Computed values

Compound & System & Method & Remark & Result \\
\hline
non-crystalline In-Ga oxide of metal composition In:Ga = 2:1 & O atom (bonded to 2 In and 1 Ga; 2.99 Å from the defect) at interstitial H (charge -1; as a hydroxyl; nearest metals Ga at 2.6 Å, In at 2.7 Å, In at 2.7 Å, In at 2.8 Å and Ga at 3.0 Å) & HSE06 on r²SCAN geometries & such values missed their lab check; a learned potential made the glass; it may ionize in a larger cell; metals trap two of the electrons, and in HSE06 such forms are almost never as stable as charge +1 & C_Q (e²qQ/h) of ¹⁷O 3.40 MHz \\
amorphous In-Ga-Zn oxide (In:Ga:Zn = 2:3:1) & O atom (bonded to 1 In and 2 Ga at 1.85 to 2.14 Å), defect-free, quenched sample 7 & DFT-r2SCAN & such values missed their lab check; a learned potential made the glass & C_Q (e²qQ/h) of ¹⁷O 5.46 MHz; ηQ 0.32 \\
non-crystalline In-Zn oxide of metal composition In:Zn = 2:1 & O atom (bonded to 3 In at 2.07 to 2.18 Å), undefected host, quenched structure no. 6 & DFT-r2SCAN & such values missed their lab check; a learned potential made the glass & C_Q (e²qQ/h) of ¹⁷O 1.68 MHz; ηQ 0.89 \\
non-crystalline Ga-Zn oxide of metal composition Ga:Zn = 5:1 & O atom (bonded to 3 Ga; 2.62 Å from the defect) at interstitial H (charge -1; as H on metal; nearest metals Ga at 1.6 Å, Ga at 2.3 Å, Ga at 2.8 Å, Ga at 2.9 Å and Zn at 3.0 Å) & HSE06 on r²SCAN geometries & such values missed their lab check; a learned potential made the glass; usually not the lowest form at this charge & C_Q (e²qQ/h) of ¹⁷O 5.62 MHz \\
amorphous Ga2O3 & O atom (bonded to 3 Ga; 2.81 Å from the defect) at interstitial H (charge +1; as a hydroxyl; nearest metals Ga at 2.5 Å, Ga at 2.5 Å, Ga at 2.6 Å, Ga at 2.8 Å and Ga at 2.8 Å) & LAK on r²SCAN geometries & such values missed their lab check; a learned potential made the glass & C_Q (e²qQ/h) of ¹⁷O -3.90 MHz \\
amorphous mixed oxide of indium, gallium and zinc in the atomic proportions 1:2:1 & O atom (bonded to 1 In, 1 Ga and 1 Zn; 3.31 Å from the defect) at interstitial H (charge -1; as a hydroxyl; nearest metals Ga at 2.3 Å, Ga at 2.4 Å, In at 2.5 Å, Ga at 2.6 Å and In at 2.9 Å) & LAK on r²SCAN geometries & such values missed their lab check; a learned potential made the glass; metals trap two of the electrons, and in HSE06 such forms are almost never as stable as charge +1; includes a lasting rearrangement of the glass & C_Q (e²qQ/h) of ¹⁷O 4.57 MHz \\
amorphous mixed oxide of indium, gallium and zinc in the atomic proportions 2:2:1 & O atom (bonded to 1 In, 1 Ga and 2 Zn; 3.36 Å from the defect) at interstitial H (charge +1; as a hydroxyl; nearest metals In at 2.7 Å, Zn at 2.9 Å, In at 3.0 Å, Zn at 3.0 Å and In at 3.0 Å) & HSE06 on r²SCAN geometries & such values missed their lab check; a learned potential made the glass; includes a lasting rearrangement of the glass & C_Q (e²qQ/h) of ¹⁷O 3.43 MHz \\
non-crystalline In-Ga oxide of metal composition In:Ga = 3:1 & O atom (bonded to 3 In and 1 Ga; 3.72 Å from the defect) at interstitial H (charge +1; as a hydroxyl; nearest metals Ga at 2.4 Å, In at 2.6 Å, In at 2.7 Å, In at 2.9 Å and In at 3.1 Å) & LAK on r²SCAN geometries & such values missed their lab check; a learned potential made the glass & C_Q (e²qQ/h) of ¹⁷O 2.14 MHz \\
amorphous mixed oxide of indium, gallium and zinc in the atomic proportions 1:3:2 & O atom (bonded to 1 In, 2 Ga and 1 Zn; to 2 Ga and 1 Zn without the defect; 2.50 Å from the defect) at an O vacancy holding two H (charge 0; as two H on metals; the missing O was bonded to 2 Ga and 2 Zn; nearest metals Zn at 1.9 Å, Ga at 2.0 Å, Ga at 2.1 Å, Zn at 2.4 Å and Zn at 3.4 Å) & LAK on r²SCAN geometries & such values missed their lab check; a learned potential made the glass & C_Q (e²qQ/h) of ¹⁷O -2.92 MHz \\
amorphous mixed oxide of indium, gallium and zinc in the atomic proportions 5:1:3 & O atom (bonded to 1 Ga and 3 Zn; 3.07 Å from the defect) at an O vacancy holding one H (charge -1; as H on metal; the missing O was bonded to 1 In, 1 Ga and 1 Zn; nearest metals Zn at 1.5 Å, In at 2.1 Å, Ga at 2.5 Å, Zn at 3.3 Å and Zn at 3.4 Å) & LAK on r²SCAN geometries & such values missed their lab check; a learned potential made the glass; it may ionize in a larger cell; metals trap two of the electrons, and in HSE06 such forms are almost never as stable as charge +1 & C_Q (e²qQ/h) of ¹⁷O 2.64 MHz \\
amorphous mixed oxide of indium, gallium and zinc in the atomic proportions 2:1:3 & O atom (bonded to 3 In and 1 Zn; 3.11 Å from the defect) at an O vacancy (charge +2; the missing O was bonded to 2 In and 1 Zn; nearest metals Zn at 2.1 Å, In at 2.4 Å, In at 2.8 Å, Zn at 3.1 Å and Zn at 3.1 Å) & HSE06 on r²SCAN geometries & such values missed their lab check; a learned potential made the glass; includes a lasting rearrangement of the glass & C_Q (e²qQ/h) of ¹⁷O 2.15 MHz \\
non-crystalline In-Ga oxide of metal composition In:Ga = 1:1 & O atom (bonded to 2 In and 1 Ga at 1.81 to 2.17 Å), undefected host, quenched structure no. 6 & HSE06 on r²SCAN geometries & such values missed their lab check; a learned potential made the glass & C_Q (e²qQ/h) of ¹⁷O 4.89 MHz \\
amorphous mixed oxide of indium, gallium and zinc in the atomic proportions 3:1:1 & O atom (bonded to 2 In and 1 Ga; 2.49 Å from the defect) at interstitial H (charge -1; as H on metal; nearest metals Zn at 1.6 Å, Ga at 1.8 Å, In at 3.1 Å, In at 3.3 Å and In at 3.3 Å) & HSE06 on r²SCAN geometries & such values missed their lab check; a learned potential made the glass; usually not the lowest form at this charge & C_Q (e²qQ/h) of ¹⁷O 6.41 MHz \\
non-crystalline Ga-Zn oxide of metal composition Ga:Zn = 1:2 & O atom (bonded to 1 Ga and 3 Zn; 3.10 Å from the defect) at an O vacancy with one H 3.8 Å away (charge -1; as H on metal; the missing O was bonded to 2 Ga and 1 Zn; the metals nearest to the vacant site are Zn at 1.7 Å, Ga at 1.8 Å, Zn at 2.1 Å, Zn at 2.4 Å and Zn at 2.8 Å) & HSE06 on r²SCAN geometries & such values missed their lab check; a learned potential made the glass; metals trap two of the electrons, and in HSE06 such forms are almost never as stable as charge +1 & C_Q (e²qQ/h) of ¹⁷O 1.81 MHz \\
amorphous Ga-Zn oxide (Ga:Zn = 2:1) & O atom (bonded to 1 Ga and 2 Zn; 3.16 Å from the defect) at an O vacancy (charge +2; the missing O was bonded to 3 Ga; nearest metals Ga at 1.9 Å, Ga at 1.9 Å, Ga at 2.1 Å, Ga at 3.2 Å and Zn at 3.5 Å) & HSE06 on r²SCAN geometries & such values missed their lab check; a learned potential made the glass; includes a lasting rearrangement of the glass & C_Q (e²qQ/h) of ¹⁷O 5.59 MHz \\
amorphous mixed oxide of indium, gallium and zinc in the atomic proportions 3:2:1 & O atom (bonded to 3 In and 1 Ga at 1.86 to 2.32 Å), undefected host, quenched structure no. 6 & HSE06 on r²SCAN geometries & such values missed their lab check; a learned potential made the glass & C_Q (e²qQ/h) of ¹⁷O -3.63 MHz \\
amorphous mixed oxide of indium, gallium and zinc in the atomic proportions 5:1:6 & O atom (bonded to 2 In and 2 Zn; 3.39 Å from the defect) at interstitial H (charge -1; as a hydroxyl; nearest metals Zn at 2.4 Å, Zn at 2.4 Å, Zn at 2.4 Å, Ga at 2.6 Å and In at 2.7 Å) & DFT-r2SCAN & such values missed their lab check; a learned potential made the glass; it may ionize in a larger cell; metals trap two of the electrons, and in HSE06 such forms are almost never as stable as charge +1; includes a lasting rearrangement of the glass & C_Q (e²qQ/h) of ¹⁷O -2.32 MHz; ηQ 0.14 \\
amorphous In-Ga oxide (In:Ga = 1:5) & O atom (bonded to 3 Ga; 3.46 Å from the defect) at an O vacancy (charge +2; the missing O was bonded to 3 Ga; nearest metals Ga at 2.1 Å, Ga at 2.5 Å, Ga at 2.8 Å, Ga at 3.1 Å and Ga at 3.2 Å) & DFT-r2SCAN & such values missed their lab check; a learned potential made the glass & C_Q (e²qQ/h) of ¹⁷O 5.05 MHz; ηQ 0.24 \\
non-crystalline In-Ga oxide of metal composition In:Ga = 1:2 & O atom (bonded to 2 In and 1 Ga; 2.76 Å from the defect) at an O vacancy (charge 0; the missing O was bonded to 1 In and 2 Ga; nearest metals Ga at 1.7 Å, In at 1.8 Å, Ga at 2.4 Å, Ga at 3.4 Å and Ga at 3.4 Å) & DFT-r2SCAN & such values missed their lab check; a learned potential made the glass; it may ionize in a larger cell & C_Q (e²qQ/h) of ¹⁷O 4.53 MHz; ηQ 0.57 \\
amorphous mixed oxide of indium, gallium and zinc in the atomic proportions 1:3:6 & O atom (bonded to 5 Zn; to 4 Zn without the defect; 3.09 Å from the defect) at an O vacancy with one H 2.5 Å away (charge -1; as H on metal; the missing O was bonded to 1 Ga and 2 Zn; the metals nearest to the vacant site are Zn at 1.3 Å, Ga at 1.7 Å, Ga at 2.8 Å, Zn at 2.9 Å and Zn at 3.4 Å) & HSE06 on r²SCAN geometries & such values missed their lab check; a learned potential made the glass; metals trap two of the electrons, and in HSE06 such forms are almost never as stable as charge +1 & C_Q (e²qQ/h) of ¹⁷O -1.16 MHz \\
amorphous mixed oxide of indium, gallium and zinc in the atomic proportions 1:4:1 & O atom (neighbours Ga at 1.86 Å (which has 4 O), Ga at 1.86 Å (4 O), Ga at 2.08 Å (5 O), Zn at 2.38 Å (4 O); 3.11 Å from the defect) at an O vacancy holding one H (charge -1; as H on metal; the missing O was bonded to 1 In, 1 Ga and 1 Zn; nearest metals Zn at 2.2 Å, Ga at 2.2 Å, In at 2.5 Å, Ga at 2.8 Å and Zn at 3.1 Å) & HSE06 on r²SCAN geometries & such values missed their lab check; a learned potential made the glass; it may ionize in a larger cell; metals trap two of the electrons, and in HSE06 such forms are almost never as stable as charge +1 & C_Q (e²qQ/h) of ¹⁷O -3.01 MHz; ηQ 0.69 \\
amorphous mixed oxide of indium, gallium and zinc in the atomic proportions 2:1:1 & O atom (bonded to 1 In and 2 Ga at 1.83 to 2.16 Å), undefected host, quenched structure no. 8 & HSE06 on r²SCAN geometries & such values missed their lab check; a learned potential made the glass & C_Q (e²qQ/h) of ¹⁷O 4.67 MHz \\
non-crystalline Ga-Zn oxide of metal composition Ga:Zn = 1:1 & O atom (bonded to 3 Ga at 1.86 to 1.90 Å) (the higher in coupling of 2 such), undefected host, quenched structure no. 3 & DFT-r2SCAN & such values missed their lab check; a learned potential made the glass & C_Q (e²qQ/h) of ¹⁷O 6.30 MHz; ηQ 0.32 \\
amorphous InGaZnO4 & O atom (bonded to 2 Ga and 1 Zn; 3.25 Å from the defect) at an O vacancy with one H 2.2 Å away (charge -1; as H on metal; the missing O was bonded to 1 Ga and 2 Zn; the metals nearest to the vacant site are Zn at 1.6 Å, Ga at 1.7 Å, Zn at 1.7 Å, Zn at 2.7 Å and Zn at 3.3 Å) & DFT-r2SCAN & such values missed their lab check; a learned potential made the glass; it may ionize in a larger cell; metals trap two of the electrons, and in HSE06 such forms are almost never as stable as charge +1 & C_Q (e²qQ/h) of ¹⁷O 4.76 MHz; ηQ 0.19 \\